{"formula": "gaseous In(OH2)", "case": "name: aquaindium", "xc": "binary-encounter-Bethe (BEB) theory on G0W0 levels//ωB97X-D3(BJ)", "remark": "not checked against measurements", "electron-impact ionization rate coefficient (Maxwellian electrons, kT = 2 eV) [m³/s]": 4.2e-15, "electron-impact ionization rate coefficient (Maxwellian electrons, kT = 3 eV) [m³/s]": 1.3e-14, "electron-impact ionization rate coefficient (Maxwellian electrons, kT = 5 eV) [m³/s]": 3.7e-14, "electron-impact ionization rate coefficient (Maxwellian electrons, kT = 10 eV) [m³/s]": 1e-13}
{"formula": "m-HfO2", "case": "Zr(Hf)–In(Hf) pair, charge 0, spin 1/2, about C1 symmetry, nucleus: O with 2 Hf at 2.03 to 2.08 Å and 1 In at 2.09 Å, 2.72 Å from the atom with the most spin", "xc": "r2SCAN on HSE06 geometries", "quadrupole coupling eQVzz/h of ¹⁷O [MHz]": -2.38, "net spin on the atom (in its Voronoi cell) [electrons]": 0.033}
{"formula": "an extra Ni atom in amorphous GeO2", "case": "charge +2, mean over cells", "xc": "r2SCAN meta-GGA", "remark": "a learned potential made the glass", "Bader charge of Ni (at the start of migration) [e]": 1.35, "net spin moment (at the start of migration) [μB]": 2, "distance from Ni to its nearest atom (at the start of migration) [Å]": 1.98, "strain energy of the glass (at the start of migration) [eV]": 1.87}
{"formula": "rock-salt PbSe", "sg": "Fm-3m, No. 225", "case": "Hf(Pb) defect, atoms exchanged with reservoirs of the pure elements", "xc": "rev-vdW-DF2 with HSE06 band edges", "remark": "not checked against measurements", "formation energy with Fermi level in mid gap [eV]": -1.93, "most stable charge with Fermi level in mid gap [e]": 2}
{"formula": "GaN(10-10), with one NH2 on each top Ga and one H on each top N", "case": "reaction N-H* + Ti(NMe2)4 → N-Ti(NMe2)3* + HNMe2 (first ligand exchange), 0.99 nm² cell", "xc": "RPBE//r2SCAN+rVV10", "remark": "r2SCAN+rVV10 missed its lab check on barriers; includes a rearrangement after desorption", "overall barrier (largest rise from any state to a later one, desorption included) [eV]": 2.44}
{"formula": "SnO2(110) (rutile), hydroxylated, with 4.7 terminal OH/nm² and 4.7 bridging OH/nm²", "case": "surface O atom (bonded to 2 Sn, and to Zn of the adsorbate; 0.7 Å below the adsorbate-free surface's top heavy atom) beside the adsorbed product of the step O-H* + ZnEt2 → O-ZnEt* + C2H6, coverage 0.78 × 10¹⁴ cm⁻²", "xc": "PBEsol ΔSCF on r2SCAN+rVV10 geometries", "remark": "its lab check passed, but had no case like this; the product may have lower forms", "core-level O 1s binding energy (from the vacuum level of the adsorbate-free surface, calibrated to one measured line) [eV]": 535.82, "core-level O 1s binding-energy shift (relative to the substrate's own line) [eV]": -0.12}
{"formula": "the gas-phase ligand exchange NbCl5 + GeH4 → NbHCl4 + GeH3Cl", "xc": "PW6B95-D3(BJ)//ωB97X-D3(BJ)", "remark": "not checked against measurements", "activation enthalpy at 298 K (from separated reactants, singlet path) [kJ/mol]": 80.1}
{"formula": "amorphous GeS2", "case": "one HCl molecule, at one cell's bottleneck, centred 2.37 Å from the nearest atom of the undisturbed glass, closest contact H to S 2.01 Å, at the transition state", "xc": "r2SCAN+rVV10", "remark": "a learned potential made the glass; for the intact gas, which may also react with the glass", "Bader charge of the molecule [e]": -0.09, "bond length in the molecule [Å]": 1.328, "largest displacement of an atom of the glass [Å]": 0.91, "strain energy of the glass [eV]": 0.48}
{"formula": "amorphous In-Ga-Zn oxide (In:Ga:Zn = 10:1:1)", "case": "O atom (bonded to 3 In; 3.63 Å from the defect) at interstitial H (charge -1; as a hydroxyl; nearest metals In at 2.4 Å, In at 2.5 Å, In at 2.7 Å, In at 2.9 Å and Ga at 3.2 Å)", "xc": "r2SCAN meta-GGA", "remark": "such values missed their lab check; a learned potential made the glass; it may ionize in a larger cell; metals trap two of the electrons, and in HSE06 such forms are almost never as stable as charge +1; includes a lasting rearrangement of the glass", "quadrupole coupling C_Q of ¹⁷O [MHz]": 3.30, "field-gradient asymmetry η": 0.20}
{"formula": "Si", "case": "Rh(i) defect, charge +1, spin 1, about Td symmetry, nucleus: Si with 4 Si at 2.33 to 2.35 Å, 4.82 Å from the atom with the most spin, mean of 4 alike", "xc": "PBEsol on HSE06 geometries", "remark": "not a gapped ground state in this method", "net spin on the atom (in its Voronoi cell) [electrons]": 0.007}
{"formula": "YAl3N4", "sg": "Cm, No. 8", "case": "Re(Y) defect, chemically ordered alloy", "xc": "DD-RSH-CAM", "emission width at 300 K (hole capture at charge +1) [eV]": 0.58}
{"formula": "rutile GeO2", "sg": "P42/mnm", "case": "Ag on Ge's site, charge -1, spin 1, about D2h symmetry, nucleus: Ge with 6 O at 1.82 to 1.92 Å, 3.46 Å from the atom with the most spin, mean of 4 alike", "xc": "HSE06 hybrid DFT", "remark": "the isotropic part lacks core polarization", "isotropic ⁷³Ge hyperfine coupling a [MHz]": -0.83, "axial ⁷³Ge hyperfine coupling b (A∥ = a + 2b) [MHz]": -0.19}